Task: estimate the r²SCAN result for LaZn₂Al₂ (I4/mmm).
Answer: ρph(300 K) along the best-conducting direction (r2SCAN) 11.56 μΩ·cm, r2SCAN electrical resistivity anisotropy ratio (max/min) 1.99, phonon-limited resistivity at 77 K from the Ziman formula (r2SCAN) 2.15 μΩ·cm, temperature coefficient of resistivity (TCR) due to electron-phonon scattering at room temperature, calculated with r2SCAN 0.366 % per K, Drude relaxation time at room temperature 15.3 fs and Drude plasma frequency calculated with r2SCAN 4.81 eV

Q: What does r²SCAN give for Mg2Pd2In (P4/mbm)?
A: The D_calc is 6.98 g/cm3, the signed distance to the hull of all other phases (positive above) is 35 meV atom⁻¹, the energy of cohesion is 3.38 eV/atom and the N(EF) is 0.36 per eV per atom.

Task: estimate the r²SCAN result for Y₃Os₂Ge₃ (Cmcm).
Answer: D_calc 8.95 g/cm3, signed distance to the hull of all other phases (positive above) 10 meV atom⁻¹, energy of cohesion 5.75 eV/atom and N(EF) 0.36 per eV per atom

Q: What does a learned potential, quasi-harmonic to first order, on a structure that the potential relaxed and DFT didn't give for MgNb₂Ni₃P₃ (Pnma)?
A: The average linear thermal expansion coefficient at room temperature (machine-learning potential) is 9.7 ×10⁻⁶ K⁻¹, the mean linear thermal expansion coefficient from 300 to 1000 K predicted by a machine-learning potential is 10.5 ×10⁻⁶ K⁻¹, the Grüneisen γ (300 K, ML potential) is 1.96, the αV KT (300 K, ML potential) is 5.53 MPa/K, the αa(300 K) from a machine-learned interatomic potential is 9.6 ×10⁻⁶ K⁻¹ and the linear thermal expansion coefficient along the b axis at room temperature from a machine-learned potential is 10.1 ×10⁻⁶ K⁻¹.

Q: What does GGA-PBEsol give for Li5MgSi2 (P-4m2)?
A: The electrical resistivity at 300 K is 15.2 μΩ·cm.

Q: What does r2SCAN+rVV10 give for Y2SeI2 (P-3m1)?
A: The total magnetic moment per atom is 0.00 Bohr magnetons per atom.

Q: What does a learned potential, which relaxed it where DFT didn't give for Ti3AsSe5 (P31m)?
A: The volume of the structure optimised with an ML potential alone is 20.68 A^3/atom, the E_form (relaxed and evaluated with an ML potential) is -1.029 eV/atom and the energy above hull (E_hull) from relaxation with only a machine learning interatomic potential is 112 meV atom⁻¹.

Task: estimate the r2SCAN+rVV10 result for BiTeI (Pnma).
Answer: D_calc 6.87 g/cm3, signed distance to the hull of all other phases (positive above) 34 meV atom⁻¹ and energy of cohesion 2.52 eV/atom
When BiTeI (P3m1) is measured, the density is 6.91 g/cm³.